amorphous ternary oxide containing indium and gallium in a mole ratio of 2 to 1, Ga atom (neighbours O at 1.83, 1.86, 1.88, 1.98 and 2.28 Å; nearest metal Ga at 2.88 Å; 2.76 Å from the defect) at interstitial H (charge +1; as a hydroxyl; nearest metals Ga at 2.4 Å, In at 2.6 Å, Ga at 2.7 Å, In at 2.7 Å and Ga at 2.8 Å) | HSE06 ΔSCF on r2SCAN geometries (remark: not checked against measurements; a learned potential made the glass; without the cell's charged background, about 0.2 eV higher per unit of positive charge) | Ga 2p core-level shift (CLS) from the mean Ga binding energy in the pristine film 0.32 eV
amorphous ternary oxide containing indium and gallium in a mole ratio of 1 to 1, Ga atom (neighbours O at 1.81, 1.87, 1.99 and 2.08 Å; H at 1.59 Å; nearest metal Ga at 3.04 Å; 1.58 Å from the defect) at an O vacancy with one H 3.2 Å away (charge -1; as H on metal; the missing O was bonded to 3 In and 1 Ga; the metals nearest to the vacant site are Ga at 1.7 Å, In at 1.8 Å, In at 2.5 Å, Ga at 3.6 Å and Ga at 3.7 Å) | r2SCAN ΔSCF (remark: not checked against measurements; a learned potential made the glass; metals trap two of the electrons, and in HSE06 such forms are almost never as stable as charge +1; without the cell's charged background, about 0.2 eV higher per unit of positive charge) | Ga 2p core-level shift (CLS) from the mean Ga binding energy in the pristine film -0.16 eV
amorphous ternary oxide containing gallium and zinc in a mole ratio of 1 to 1, Ga atom (with a share of the trapped electrons; neighbours O at 1.80 and 1.90 Å; H at 2.14 Å; nearest metal Zn at 2.35 Å; 1.85 Å from the defect) at an O vacancy holding one H (charge -1; as H on metal; the missing O was bonded to 2 Ga and 1 Zn; nearest metals Ga at 1.8 Å, Ga at 1.8 Å, Zn at 2.4 Å, Zn at 3.0 Å and Zn at 3.3 Å) | HSE06 ΔSCF on r2SCAN geometries (remark: not checked against measurements; a learned potential made the glass; metals trap two of the electrons; without the cell's charged background, about 0.2 eV higher per unit of positive charge) | Ga 2p core-level shift (CLS) from the mean Ga binding energy in the pristine film -0.58 eV
ZB GaAs, Ir replacing Ga, charge +2, atom: Ga with 4 As at 2.44 to 2.52 Å, 4.0 Å from the defect | r2SCAN ΔSCF (remark: such values missed their lab check, which had only other elements; one k-point can split like atoms by about 0.3 eV) | ΔE$_{B}$(Ga 2p) relative to the perfect crystal 0.36 eV | initial-state Ga 2p binding-energy shift with respect to the pristine crystal 0.42 eV | final-state relaxation contribution to the Ga 2p BE shift from the perfect-lattice value -0.06 eV